r2SCAN, Reuss's bound at 300 K predicts that ThTaN₃ (Pnma, #62) has a bulk modulus in the Reuss approximation at T = 300 K from the r2SCAN meta-GGA of 246.5 GPa.